Computed values

When Ba1 Pt2 S3 (space group No. 92) is calculated with r2SCAN, the ρ is 7.20 g/cc, the energy above the convex hull of competing phases is 0 meV atom⁻¹ and the E$_{coh}$ per atom is 4.88 eV atom⁻¹. We ran r2SCAN on O8 W3 (space group No. 55) and found that its ρ is 8.18 g/cc, its energy above the convex hull of competing phases is 23 meV atom⁻¹, its E$_{coh}$ per atom is 6.50 eV atom⁻¹ and its DOS at the Fermi level is 0.17 per eV per atom. We ran r2SCAN on N8 Sc3 Ti5 (space group No. 166) and found that its ρ is 5.01 g/cc, its energy above the convex hull of competing phases is 8 meV atom⁻¹, its E$_{coh}$ per atom is 6.63 eV atom⁻¹ and its DOS at the Fermi level is 0.36 per eV per atom. We ran r2SCAN on Cr7 N16 Rh1 (space group No. 187) and found that its ρ is 5.74 g/cc, its E$_{coh}$ per atom is 4.60 eV atom⁻¹ and its DOS at the Fermi level is 0.327 per eV per atom. We ran r2SCAN on In2 Mg3 S6 (space group No. 12) and found that its ρ is 3.70 g/cc, its energy above the convex hull of competing phases is 68 meV atom⁻¹ and its E$_{coh}$ per atom is 3.72 eV atom⁻¹. When Fe1 N36 W18 Zn17 (space group No. 12) is calculated with r2SCAN, the ρ is 11.68 g/cc, the energy above the convex hull of competing phases is 44 meV atom⁻¹ and the E$_{coh}$ per atom is 5.20 eV atom⁻¹. We ran r2SCAN on Y5ZrN4 (space group C2/m) and found that its ρ is 5.63 g/cc, its energy above the convex hull of competing phases is 87 meV atom⁻¹, its E$_{coh}$ per atom is 6.04 eV atom⁻¹ and its DOS at the Fermi level is 0.32 per eV per atom. We ran r2SCAN+rVV10 on nevskite (BiSe) and found that its ρ is 7.96 g/cc, its energy above the convex hull of competing phases is 5 meV atom⁻¹, its E$_{coh}$ per atom is 2.98 eV atom⁻¹ and its DOS at the Fermi level is 0.06 per eV per atom. Experiment gives it a density of 8.31 g/cm³ (nevskite, from X-ray cell). When Na1 Rb2 Sb1 Se4 (space group No. 121) is calculated with r2SCAN+rVV10, the ρ is 4.19 g/cc, the energy above the convex hull of competing phases is -9 meV atom⁻¹ and the E$_{coh}$ per atom is 3.04 eV atom⁻¹. We ran r2SCAN on F4 Hf1 (space group No. 139) (spin-unpolarized) and found that its ρ is 6.39 g/cc and its E$_{coh}$ per atom is 5.92 eV atom⁻¹. Measurements on F4 Hf1 (C2/c) find a cohesive energy of 5.97 eV per atom (heats of formation). Measurements on F4 Hf1 (monoclinic, C2/c) find a density of 7.13 g/cm³. When Ca2RhIrO6 (space group P21/c) is calculated with r2SCAN, the ρ is 6.88 g/cc, the energy above the convex hull of competing phases is 25 meV atom⁻¹, the E$_{coh}$ per atom is 5.28 eV atom⁻¹ and the DOS at the Fermi level is 0.23 per eV per atom. When Ag1 F11 Pd1 Zr2 (space group No. 12) is calculated with r2SCAN, the ρ is 4.32 g/cc, the energy above the convex hull of competing phases is 22 meV atom⁻¹ and the E$_{coh}$ per atom is 4.99 eV atom⁻¹. We ran r2SCAN on Ge1 Pd5 Ti1 (space group No. 123) and found that its ρ is 10.04 g/cc, its energy above the convex hull of competing phases is -8 meV atom⁻¹, its E$_{coh}$ per atom is 4.75 eV atom⁻¹ and its DOS at the Fermi level is 0.30 per eV per atom. When Sc3 Se1 (space group No. 62) is calculated with r2SCAN+rVV10, the ρ is 4.10 g/cc, the energy above the convex hull of competing phases is 20 meV atom⁻¹, the E$_{coh}$ per atom is 4.75 eV atom⁻¹ and the DOS at the Fermi level is 0.27 per eV per atom. When Hf2TiC3 (space group P-3m1) is calculated with r2SCAN, the ρ is 10.40 g/cc, the energy above the convex hull of competing phases is 40 meV atom⁻¹, the E$_{coh}$ per atom is 7.72 eV atom⁻¹ and the DOS at the Fermi level is 0.13 per eV per atom. When Cr1 Nb1 S1 Se4 (space group No. 11) is calculated with r2SCAN+rVV10, the ρ is 5.57 g/cc, the energy above the convex hull of competing phases is -12 meV atom⁻¹, the E$_{coh}$ per atom is 4.31 eV atom⁻¹ and the DOS at the Fermi level is 0.26 per eV per atom. We ran r2SCAN+rVV10 on Cd2AuGaSe2S2 (space group Cm) and found that its ρ is 6.17 g/cc, its energy above the convex hull of competing phases is 146 meV atom⁻¹ and its E$_{coh}$ per atom is 3.14 eV atom⁻¹. We ran r2SCAN on Ag2 Ga3 La1 (space group No. 191) and found that its ρ is 7.89 g/cc, its energy above the convex hull of competing phases is 98 meV atom⁻¹, its E$_{coh}$ per atom is 3.41 eV atom⁻¹ and its DOS at the Fermi level is 0.29 per eV per atom. When B2 SrCd is calculated with r2SCAN, the ρ is 5.03 g/cc, the energy above the convex hull of competing phases is -12 meV atom⁻¹, the E$_{coh}$ per atom is 1.77 eV atom⁻¹ and the DOS at the Fermi level is 0.69 per eV per atom. When Ga1 Zn3 (space group No. 221) is calculated with r2SCAN, the ρ is 7.32 g/cc, the energy above the convex hull of competing phases is 65 meV atom⁻¹, the E$_{coh}$ per atom is 1.74 eV atom⁻¹ and the DOS at the Fermi level is 0.28 per eV per atom. We ran r2SCAN on Nb1 O4 Tl3 (space group No. 44) and found that its ρ is 7.46 g/cc, its energy above the convex hull of competing phases is -16 meV atom⁻¹ and its E$_{coh}$ per atom is 4.72 eV atom⁻¹. We ran r2SCAN+D4 on Bi7 Ga1 Ge8 Te20 (space group No. 156) and found that its ρ is 6.84 g/cc and its energy above the convex hull of competing phases is 60 meV atom⁻¹. We ran r2SCAN on As4 Be1 Cd1 Ge2 (space group No. 82) and found that its ρ is 5.24 g/cc, its energy above the convex hull of competing phases is 39 meV atom⁻¹ and its E$_{coh}$ per atom is 3.17 eV atom⁻¹. When Mo1 N2 Zr1 (space group No. 62) is calculated with r2SCAN, the ρ is 8.11 g/cc, the energy above the convex hull of competing phases is -34 meV atom⁻¹, the E$_{coh}$ per atom is 6.51 eV atom⁻¹ and the DOS at the Fermi level is 0.29 per eV per atom. We ran r2SCAN on Ca2ZrO4 (space group Pbam) and found that its ρ is 4.22 g/cc, its energy above the convex hull of competing phases is -7 meV atom⁻¹ and its E$_{coh}$ per atom is 6.53 eV atom⁻¹. We ran r2SCAN+U on Cr8 O48 Rh1 Sc7 Te8 (space group No. 2) and found that its ρ is 5.44 g/cc and its energy above the convex hull of competing phases is 30 meV atom⁻¹. When F48 Ge7 Pb8 Si1 (space group No. 2) is calculated with PBE0, the ρ is 4.93 g/cc and the energy above the convex hull of competing phases is -1 meV atom⁻¹. We ran r2SCAN on Zn2SiO4 (space group R-3) and found that its ρ is 4.26 g/cc, its energy above the convex hull of competing phases is -33 meV atom⁻¹ and its E$_{coh}$ per atom is 4.97 eV atom⁻¹. Experiment gives it a density of 3.9 g/cm³ (willemite). We ran r2SCAN on Ba1 In1 Nb1 O6 Sr1 (space group No. 216) and found that its ρ is 6.27 g/cc, its energy above the convex hull of competing phases is 23 meV atom⁻¹ and its E$_{coh}$ per atom is 5.83 eV atom⁻¹. When Sc4HfCN4 (space group R-3m) is calculated with r2SCAN, the ρ is 5.99 g/cc, the E$_{coh}$ per atom is 6.74 eV atom⁻¹ and the DOS at the Fermi level is 0.218 per eV per atom. We ran r2SCAN+rVV10 on Ho1 In1 Sn1 (space group No. 63) and found that its ρ is 8.79 g/cc, its energy above the convex hull of competing phases is 44 meV atom⁻¹ and its DOS at the Fermi level is 0.51 per eV per atom. When Bi8 Ca8 Ga1 Se32 Y7 (space group No. 8) is calculated with r2SCAN, the ρ is 5.36 g/cc, the energy above the convex hull of competing phases is 44 meV atom⁻¹ and the E$_{coh}$ per atom is 4.13 eV atom⁻¹.